Calculated properties

Compound  Space group  System  Functional  Remark  Isotropic ⁸⁹Y hyperfine coupling a [MHz]  Axial ⁸⁹Y hyperfine coupling b (A∥ = a + 2b) [MHz]
cubic Y2O3  Ia-3  F on O's site, charge 0, spin 1/2, about C1 symmetry, nucleus: Y with 6 O at 2.24 to 2.37 Å, 3.72 Å from the atom with the most spin  r2SCAN on HSE06 geometries  hardly checked against measurements for such a metal; this charge is never the stable one; the orbital term is left out, and may be large; the isotropic part lacks core polarization  -18.4  -2.85